Simulation summary

Within scalar-relativistic CCSD(T), an isolated pair of neutral Be and Hf atoms (lowest electronic state found, relative to the separate atoms) (remark: not checked against measurements; lacks spin-orbit coupling, which matters here) is found to have an interaction energy (1.3 Å apart) of 10.42 eV, an interaction energy (1.4 Å apart) of 7.306 eV, an interaction energy (1.5 Å apart) of 5.269 eV, an interaction energy (1.6 Å apart) of 3.865 eV, an interaction energy (1.8 Å apart) of 2.036 eV and an interaction energy (2 Å apart) of 0.635 eV.
Within DFT-PBEsol, a 2-atom Cu cluster on Si(100)-(2×1), with one H on each dimer atom (lowest form found, unreacted with the surface) (remark: the same calculation in r2SCAN+rVV10 missed its lab check; an atom lies within the surface; includes the cost of raising sunken adatoms to the surface) is found to have a binding energy per atom against isolated adatoms (positive if bound) of 0.15 eV and an energy to detach one atom as an isolated adatom of 0.30 eV.
Within DFT-PBEsol, grain-boundary Ni in bcc Mo, S3 (111)[1-10] symmetric tilt boundary (areal solute density 1/0.69 nm⁻²) (remark: only its sign in r2SCAN was checked against measurements) is found to have a Rice-Wang change in the work of separation per solute atom (negative if embrittling) (solute left where the cleavage finds it) of 0.35 eV.
Within ωB97M-V/SMD//B3LYP-D4 with 12 explicit outer waters and a learned potential's vibrations, the aqueous conversion of [TiCl(OH)4(H2O)]⁻ (octahedral, singlet) to [TiOCl(OH)2(H2O)2]⁻ (octahedral, singlet) (reaction balanced with liquid water) (remark: not checked against measurements; unsure by about 10 kJ/mol) is found to have a standard Gibbs energy change at 25 °C of 3.0 kJ/mol.
Within DFT-PBEsol, a 5-atom Al cluster on α-cristobalite SiO2(101) with 4.9 single silanols per nm² (lowest form found, unreacted with the surface) (remark: the same calculation in r2SCAN+rVV10 missed its lab check; rests on an intact structure that is metastable against reacting with the surface) is found to have a binding energy per atom against isolated adatoms (positive if bound) of 1.37 eV, an energy per atom relative to the bulk metal of 1.64 eV, a binding energy per atom against free atoms (positive if bound) of 2.17 eV and an energy to split into adsorbed clusters of 3 and 2 atoms of 2.88 eV.
Within ωB97M-V//ωB97X-D3(BJ), the gas-phase ion-pair formation e⁻ + RuMeCl3 → RuCl3⁻ + CH3⁺ + e⁻ (remark: not checked against measurements; a ground state's spin is unsure) is found to have a thermochemical threshold energy at 0 K of 7.92 eV.
ThCr2Si2-type ScCo₂Si₂ was studied in LAK (remark: not checked against measurements), where its Fermi surface area summed over both spins equals 20.9 Å⁻², its mean Fermi velocity equals 5.46 ×10⁵ m/s and its density of states at the Fermi level equals 0.348 states/(eV atom).
orthorhombic antipolar ZrO₂ (space group No. 61, Pbca) containing scandium on 6.25% of its cation sites and charge-balancing oxygen vacancies on 1.56% of its O sites (epitaxially strained to the (111) plane of the polar phase at +2% biaxial strain, in its own lowest-energy orientation, single Zr₃₀Sc₂O₆₃ SQS) was studied in DFT-r2SCAN (remark: not checked against measurements), where its shortest edge of the pseudocubic cell equals 5.094 Å, its middle edge of the pseudocubic cell equals 5.154 Å and its longest edge of the pseudocubic cell equals 5.300 Å.
Au2 Y1 (No. 139) (single-crystalline, (001) top surface, I ∥ [100], specularity parameter p = 0 at all surfaces) was studied in r2SCAN + a Boltzmann size-effect model (remark: not checked against measurements; its bulk resistivity comes from a calculation that missed its lab check), where its square-wire resistivity at 295 K (5 nm wide) equals 40.7 μΩ cm, its square-wire resistivity at 295 K (10 nm wide) equals 26.5 μΩ cm and its square-wire resistivity at 295 K (20 nm wide) equals 19.2 μΩ cm.
gaseous SiBr2I2 was studied in PBE0-D3(BJ), where its dipole moment equals 0.31 D, its HOMO energy equals -7.86 eV, its calculated HOMO-LUMO gap equals 5.59 eV, its zero-point energy equals 12.2 kJ/mol and its standard entropy at 298 K equals 404 J/(mol K).
A freestanding 2.16 nm (0001) film of tantalum nitride (TaN) (No. 187) (15-atomic-layer slab with two Ta-terminated surfaces) was studied in DFT-r2SCAN (remark: magnetic here, unlike the bulk, perhaps spuriously; functionals differ widely on its moments; another spin state competes), where its density of states at the Fermi level equals 0.175 states/(eV atom).
the isolated neutral Ca–Hf diatomic system (μ < 0 if Hf is δ−, lowest-energy electronic solution found) was studied in scalar-relativistic r2SCAN, where its dipole moment (1.3 Å apart) equals -0.47 D, its dipole moment (1.4 Å apart) equals -0.81 D, its dipole moment (1.5 Å apart) equals -1.17 D, its dipole moment (1.6 Å apart) equals -1.57 D, its dipole moment (1.8 Å apart) equals -5.57 D and its dipole moment (2 Å apart) equals -5.03 D.